Ge5SSeTe3 [Cm] (+2% biaxial strain in the (001) plane) was studied in DFT (LDA), where its strain energy per atom equals 4.548 meV per atom and its direction-averaged in-plane stress σ_ip (positive for tension) equals 1.487 GPa.